DFT results

compound	system	functional	remark	result
silicon (100)-(2×1) with a single hydrogen on each dimer atom	etch step Cl2(g) → Cl (on its neighbour Si) + Cl (on the site's own Si), with the surface's Si-Si (the named bond) parted (the first reaction of Cl2 near the Si-Si dimer bond of (*Si)2(*SiH)SiH), A = 1.18 nm² per surface cell	HSE06-D3(BJ)//r2SCAN+rVV10 with a ωB97M-V cluster correction	not checked against measurements	initial-state adsorption energy E_ads (negative values indicate binding) -0.21 eV; ΔE from the separated reactants to the product -3.60 eV
α-quartz SiO2(0001) with 9.7 geminal silanols per nm²	etch step (*O)2Si(OH)2 + HCOOH(g) → (*O)Si(OCHO)(OH)2 + *OH (HCOOH breaking the Si-O back bond), 1.44 nm² cell	rev-vdW-DF2//r2SCAN+rVV10	not checked against measurements	binding energy of the reactant to the surface (negative if bound) -0.57 eV; reaction energy ΔEr (product relative to isolated reactants) 1.20 eV; reaction energy at the most favourable site found (product relative to separated reactants) 0.27 eV